Calculated properties

When a shorted capacitor of polar (Pca21) ZrO2 (001) between W(110) electrodes (8 cation planes thick, bcc W strained to fit the film, abrupt single-domain model, polarization counted from cubic fluorite, with 1/2 N added for each outermost cation at its top interface, polarized toward the top interface) is calculated with PBEsol on r²SCAN+rVV10 geometries (remark: the same calculation in HSE06 missed its lab check), the Schottky barrier for electrons Φ$_{Bn}$ (P away from the contact) is 1.29 eV, the electron barrier height for polarization directed toward the interface is 1.23 eV, the hole barrier height for polarization directed away from the interface is 2.57 eV and the p-type SBH (polarization into the interface) is 2.63 eV.
We ran PBEsol on HSE06 geometries on Al on Hf's site next to Al on Hf's site in HfO2 (Pca21) (charge -1, spin 1/2, about C1 symmetry, nucleus: Al with 5 O at 1.87 to 2.18 Å, part of the defect, 2.73 Å from the atom with the most spin) (remark: this charge is never the stable one; the electron may be partly the host's own) and found that its quadrupole coupling constant C$_Q$(²⁷Al) is 6.31 MHz and its net spin within the atom's Voronoi cell is -0.001 electrons.
When an O atom (bonded to 2 Ga and 1 Zn; 2.95 Å from the defect) at an O vacancy (charge +2; the missing O was bonded to 2 Ga and 1 Zn; nearest metals Zn at 2.6 Å, Zn at 3.0 Å, Ga at 3.1 Å, Ga at 3.2 Å and Ga at 3.6 Å) in amorphous ternary oxide containing gallium and zinc in a mole ratio of 2 to 1 is calculated with LAK on r²SCAN geometries (remark: such values missed their lab check; a learned potential made the glass), the C_Q (e²qQ/h) of ¹⁷O is -5.67 MHz.
When the transition state of the gas-phase protolysis TiCpCl3 + HI → TiCpCl2I + HCl (singlet PES) is calculated with ωB97X-D3(BJ), the breaking titanium–chlorine bond distance is 2.45 Å, the MBO(Ti–Cl) for the breaking bond is 0.74, the breaking hydrogen–iodine bond distance is 1.76 Å, the MBO(H–I) for the breaking bond is 0.62, the bond-forming Ti···I distance is 3.03 Å and the MBO of the forming Ti–I bond is 0.52.
We ran HSE06 ΔSCF on r²SCAN+rVV10 geometries on an O atom (in OH; bonded to H, and to Si of the surface) of reacted H2O2 (split into OH (on Ge and Si) and OH (on Si)) on bare Si0.5Ge0.5(100), with buckled dimers (p(2×2)) (coverage 0.82 per nm²) (remark: not checked against measurements; one random arrangement of the alloy; other products may be lower) and found that its BE(O 1s) − BE(O 1s of O bonded to H and O in gaseous H$_2$O$_2$) is -3.84 eV.
We ran HISS on a nearest-neighbor S$_{O}$–Sn$_{Si}$ pair in low quartz (SiO$_2$) (total magnetic moment 1 μB for q = +1 and 0 μB for q = 0) (remark: such values missed their lab check) and found that its luminescence band width at 0 K for capture of an electron by the defect with charge +1 is 0.57 eV and its FWHM at 0 K of the luminescence from hole capture by a centre of charge 0 is 0.55 eV.
We ran HSE06 on the point defect Tc$_{Si}$ in 4H-SiC (P6$_3$mc, no. 186) (4H polytype, charge +1, spin 1, on the quasi-cubic site of Si, about C3v symmetry, nucleus: C with 3 Si at 1.90 Å and 1 Tc at 1.99 Å, 1.99 Å from the atom with the most spin) and found that its carbon-13 contact hyperfine coupling is -13.6 MHz, its dipolar ¹³C hyperfine coupling constant T (A∥ = a$_{iso}$ + 2T) is -1.15 MHz, its net spin within the atom's Voronoi cell is 0.033 electrons, its s-projected spin magnetization within the atom's PAW sphere is -0.004 electrons and its p-projected spin magnetization within the atom's PAW sphere is -0.003 electrons.
When an O atom (in a molecule with no bond to the surface; bonded to 3 H; donating 3 H bonds to O) of intact adsorbed H2O on (3OH + H$_2$O)/AlN(0001) with one adsorbate on each top-layer Al (surface coverage 1.00 nm⁻²) is calculated with r²SCAN+rVV10 (remark: the slab has an unscreened polarization field; the surface is metastable, as it has a lower form), the shortest O–H bond length is 1.02 Å, the max. O-H bond distance is 1.11 Å, the shortest H···O distance as hydrogen-bond donor is 1.32 Å and the vertical distance above the highest heavy atom of the adsorbate-free surface is 1.5 Å.
When Ti-substituted Hf$_{0.25}$Zr$_{0.75}$O$_2$ with the tetragonal P42/nmc structure and an Ti cation fraction of 6.25% (fully relaxed, single Zr$_{23}$Hf$_7$Ti$_2$O$_{64}$ SQS) is calculated with r2SCAN (remark: the same calculation in r2SCAN+rVV10 missed its lab check; the cell is held, and may deform if free), the orientationally averaged static dielectric constant, clamped cell is 64.3, the smallest principal component of the clamped static dielectric tensor is 18.4, the intermediate principal low-frequency dielectric constant at constant strain, ionic plus electronic is 77.2 and the maximum principal value of the clamped static dielectric tensor (constant strain) is 97.2.
When (CH3)2NNH2 adsorbed on Ru(0001) precovered with 1.3 cod per nm² (1.59 nm² cell, cod: 1,5-cyclooctadiene) is calculated with rev-vdW-DF2, the net QTAIM charge on the adsorbate is 0.10 e, the change in work function due to adsorption is -0.60 eV and the highest harmonic vibrational frequency of the adsorbate is 3324 cm-1.
We ran r2SCAN on an O atom (bonded to 1 In, 1 Ga and 1 Zn; 3.04 Å from the defect) at an O vacancy holding one H (charge -1; as H on metal; the missing O was bonded to 2 In, 1 Ga and 1 Zn; nearest metals In at 1.7 Å, Ga at 2.0 Å, In at 2.4 Å, Zn at 2.7 Å and Zn at 3.4 Å) in amorphous InGaZnO$_4$ with a low mass density of 4.75 g cm⁻³ (remark: not checked against measurements; a learned potential made the glass; it may ionize in a larger cell; metals trap two of the electrons, and in HSE06 such forms are almost never as stable as charge +1; without the cell's charged background, about 0.2 eV higher per unit of positive charge; with the core hole its sign may differ) and found that its initial-state O 1s core-level shift (CLS) from the mean O binding energy in the defect-free film is 0.12 eV and its O 1s BE shift (initial state only, same atom, defective minus pristine) is -0.09 eV.
When one He atom in amorphous phase of MgSiO$_3$ (at one cell's bottleneck, in a ring of 2 Mg, 3 Si and 5 O atoms, centred 1.75 Å from the nearest atom of the undisturbed glass, closest contact He to O 2.10 Å) is calculated with r²SCAN+rVV10 (remark: a learned potential made the glass), the site-to-site jump distance across the barrier is 3.2 Å, the maximum displacement of any glass atom between the initial and final states of the hop is 0.3 Å, the diffusion barrier of that individual hop from its less stable site, with coarser settings is 0.51 eV and the hopping barrier for that one jump from its deeper minimum, using coarser settings is 0.63 eV.
When the point defect V$_{La}$ in rhombohedral LaAlO$_3$ (R$\bar{3}$c, no. 167) (total magnetic moment 1 μB for q = -2 and 0 μB for q = -3) is calculated with HISS (remark: such barriers missed their lab check, and real ones can be far lower), the classical electron capture barrier at charge -2 from the configuration coordinate diagram is 2.36 eV.
We ran PBEsol on antisite disorder in LaSi2 (I41/amd) (long-range order parameter 0.74, where 1 is ordered and 0 random) (remark: from only two cells; the lattice partly rebuilt itself on relaxing; a cell changed shape, which a film might not allow; not fully relaxed) and found that its N(E$_F$) is 0.51 states/(eV atom) and its energy per atom relative to the perfect crystal is 0.181 eV/atom.
When a hydroxyl's O at interstitial H (charge +1) in amorphous ternary oxide containing gallium and zinc in a mole ratio of 1 to 2 is calculated with r²SCAN with half a core hole (remark: such values missed their lab check; a learned potential made the glass; most sites include a lasting rearrangement of the glass), the O K-edge absorption onset shift relative to the same atom without the defect, maximum over 27 sites is 2.78 eV, the site-to-site variation in the shift of the oxygen K-edge onset (1σ, 27 sites) is 0.40 eV, the O K-edge XANES onset energy shift with respect to the same atom in the defect-free host, averaged over the 7 sites where the absorber is bonded to 1 Ga and 1 Zn is 1.77 eV, the O K-edge XANES onset energy shift with respect to the same atom in the defect-free host, averaged over the 6 sites where the absorber is bonded to 1 Ga and 2 Zn is 1.92 eV, the averaged shift in the absorption threshold energy of the O K edge relative to the same atom without the defect, 3 sites bonded to 2 Zn is 2.02 eV and the averaged shift in the absorption threshold energy of the O K edge relative to the same atom without the defect, 9 sites bonded to 3 Zn is 2.15 eV.
We ran TASK on interstitial O near the a-ZrO$_2$/a-Al$_2$O$_3$ interface (2.7 Å deep in the a-ZrO$_2$ layer measured from interface 1, with bonds to 1 Al and 1 O when charged +2, and to 3 Al when charged -2) (remark: one site in one model; the glass itself may hold the carrier; includes a wider rearrangement of the stack; the defect moves or rebonds away from this site; its depth differs with its charge; the same calculation in HSE06 missed its lab check) and found that its ε(+1/0) − E$_{VBM}$, a-ZrO$_2$ is 0.50 eV.
We ran HSE06-D3(BJ)//r²SCAN+rVV10 on the etch step HBr(g) → Br (on 1 In) + H (on 1 O) (HBr splitting its H-Br bond, starting over In and O) on fluorinated In$_2$O$_3$(111) surface of the bixbyite phase at a F coverage of 10.1 nm⁻² (1.78 nm² slab cell) (remark: not checked against measurements; the surface has many forms, and lower ones may exist) and found that its energy of reaction, separated reactants to product is -1.09 eV.
We ran r2SCAN on the recoil ejection of TiCl4 from the surface of Cl-modified TiN(100) (N → 3 Cl, 2.8 per nm²), initially bare (kick along the outward normal to the entire TiCl$_4$ group with the ligands it shares with neighbours, 1 Ti–N and 4 Cl–Ti surface bonds, Ti 0.48 Å beneath the top atom, cell area 0.71 nm², 0 K) (remark: not checked against measurements) and found that its unrelaxed binding energy of TiCl$_4$ (cost of removal as a neutral unit, all atoms fixed) is 7.43 eV.
We ran RPBE//rev-vdW-DF2 on the reaction SiCl* → Cl* + Si* on Si-terminated NbSi2(10-12) precovered with 3.9 N per nm² (slab cell with a surface area of 1.53 nm²) (remark: the surface itself rearranges; the layer has a lower arrangement that the search missed; the search may have missed a lower arrangement of the layer) and found that its activation energy (E$_a$) relative to the adsorbed reactant state is 0.73 eV.
When an O atom (bonded to 3 In and 1 Zn; 2.78 Å from the defect) at an O vacancy (charge +2; the missing O was bonded to 2 In and 1 Zn; nearest metals Zn at 1.7 Å, In at 2.5 Å, In at 2.6 Å, In at 3.4 Å and In at 3.5 Å) in amorphous InGaZnO_x (In/Ga/Zn molar ratio 10/1/1) is calculated with LAK on r²SCAN geometries (remark: such values missed their lab check; a learned potential made the glass), the C_Q (e²qQ/h) of ¹⁷O is -2.82 MHz.
We ran HSE06 on the point defect Zn$_{Al}$ in InAl$_3$P$_4$ (P$\bar{4}$3m, no. 215) (alloy with ordered site occupancies) (remark: may be too deep; the host's gap may be too narrow; not checked against measurements) and found that its acceptor ionization energy (0/1-) is 0.30 eV and its charge-state transition level (0/1-) under the CBM is 2.11 eV.
We ran r²SCAN+rVV10//rev-vdW-DF2 on SiIN(C(CH$_3$)(NCH(CH$_3$)$_2$))(CH(CH$_3$)$_2$)* on Co/Si-terminated CoSi$_2$(110) (remark: the same calculation in rev-vdW-DF2 missed its lab check) and found that its E$_{form}$ relative to CH$_4$, NH$_3$, SiH$_4$, HI and H$_2$ gases is 4.61 eV.
When the band of the symmetric Mo-O stretch of O bonded to Mo and Si (mixed with the Si-O stretch of O bonded to Mo and Si; one mode per cell) at the reacting site after the step O-H* + O-MoO2Cl* → (O)2MoO2* + HCl (earlier: MoO2Cl2 binds at O-H and loses Cl as HCl) on (2×1)-reconstructed Si(100) surface with each dimer capped by one OH and one H and all OH on the same side of the row (1.2 nm² per periodic cell) is calculated with rev-vdW-DF2 (remark: the product may have lower forms), the harmonic wavenumber is 580 cm-1.
We ran PBEsol on HSE06 geometries on a nearest-neighbor N$_{O}$–N$_{O}$ pair in zircon-type ZrSiO$_4$ (charge -1, spin 1/2, about C1 symmetry, nucleus: N with 1 Si at 1.71 Å and 2 Zr at 2.16 to 2.26 Å, part of the defect and with the most spin) (remark: this charge is never the stable one) and found that its ¹⁴N isotropic hyperfine coupling constant is 14.8 MHz, its ¹⁴N dipolar HFCC A$_{dip}$ (A∥ = A$_{iso}$ + 2A_dip) is 28.4 MHz, its ¹⁴N nuclear quadrupole coupling constant is 4.45 MHz and its net spin within the atom's Voronoi cell is 0.633 electrons.
When a Zn atom (bonded to 4 O; 2.78 Å from the defect) at an O vacancy holding one H (charge +1; as H on metal; the missing O was bonded to 3 In and 1 Zn; nearest metals In at 2.0 Å, Zn at 2.3 Å, In at 2.4 Å, In at 2.5 Å and Zn at 2.8 Å) in amorphous InGaZnO_x (In/Ga/Zn molar ratio 2/1/3) is calculated with r2SCAN (remark: such values missed their lab check; a learned potential made the glass), the nuclear quadrupole coupling constant C_Q of ⁶⁷Zn is 21.0 MHz and the η$_Q$ is 0.47.
When an ordered monolayer of the phosphonic acid C18H39O3P (R-PO(OH)2 → RPO3* + H2, R = octadecyl) on bare Ag(111) substrate is calculated with BEEF-vdW on rev-vdW-DF2 geometries (remark: this kind of calculation missed its lab check), the surface coverage that minimizes the energy per molecule (out of 3.47, 3.97 and 4.63) is 3.47 molecules/nm².
When an ordered monolayer of the phosphonic acid C18H39O3P (R-PO(OH)2 → RPO3H* + ½ H2, R = octadecyl) on bare Pt(111) is calculated with rev-vdW-DF2 (remark: not checked against measurements; a small difference, which magnifies errors), the reaction energy ΔE$_r$ per molecule inserted into the monolayer (from 3.75 to 4.28 molecules/nm², negative if downhill) is -1.6 eV.
When initially bare (110)-oriented rutile GeO$_2$ after a surface uptake of 1.9 × 10¹⁴ HF/cm² (1.07 nm² slab cell) is calculated with r²SCAN+rVV10 (remark: sensitive to the slab's thickness), the q_O from Bader analysis before modification, averaged over surface O that will bond to 1 added H is -1.23 e, the mean QTAIM (Bader) atomic charge of surface O in the modified surface, 1 added H attached is -1.24 e, the average backbond length to Ge before the modification for surface O bound to 1 of the added H (intact backbonds only) is 1.787 Å and the mean bond distance from surface O carrying 1 added H to its back-bonded Ge neighbours, intact bonds, after modification is 1.929 Å.
We ran PBEsol on HSE06 geometries on Si on Al's site next to a vacancy of O in theta-Al2O3 (C2/m) (charge 0, spin 1/2, on the Al site with 4 O at a mean 1.77 Å and the O site with 3 Al at a mean 1.79 Å, about C1 symmetry, nucleus: O with 1 Si at 1.70 Å and 2 Al at 1.88 to 1.94 Å, 4.27 Å from the atom with the most spin) (remark: the sign means little, as η is near 1) and found that its ¹⁷O quadrupolar coupling constant C$_Q$ is -3.08 MHz.
When a nearest-neighbor Cd$_{Ga}$–Si$_{Ga}$ pair in alpha-GaN (charge-state-specific ground-state geometry) is calculated with HSE06 (remark: not checked against measurements), the lowest eigenvalue of the elastic dipole tensor in charge state 0 (positive for lattice expansion) is 2.4 eV, the intermediate principal elastic dipole component, charge 0 (sign convention: positive = expansive) is 2.8 eV and the maximum eigenvalue of the elastic dipole tensor P$_{ij}$ for q = 0 (positive = expansive) is 4.9 eV.
When the reaction Al(N(CH3)2)I* → Al(N(CH3)2)* + I* on θ-CuAl2(101) is calculated with non-spin-polarized r²SCAN+rVV10//rev-vdW-DF2 in VASP (remark: the same calculation in rev-vdW-DF2 missed its lab check; these minima needn't be the lowest), the intrinsic forward barrier from the minimum immediately before the transition state is 0.410 eV and the reverse activation energy relative to the adjacent product-side local minimum is 0.249 eV.
When an O atom (bonded to 3 In and 1 Zn; 3.28 Å from the defect) at interstitial H (charge -1; as H on metal; nearest metals In at 1.8 Å, In at 1.9 Å, Zn at 2.9 Å, In at 3.0 Å and In at 3.2 Å) in amorphous ternary oxide containing indium and zinc in a mole ratio of 2 to 1 is calculated with r2SCAN (remark: not checked against measurements; a learned potential made the glass; usually not the lowest form at this charge; without the cell's charged background, about 0.2 eV higher per unit of positive charge; with the core hole its sign may differ), the initial-state O 1s core-level shift (CLS) from the mean O binding energy in the defect-free film is -0.20 eV and the O 1s BE shift (initial state only, same atom, defective minus pristine) is 0.07 eV.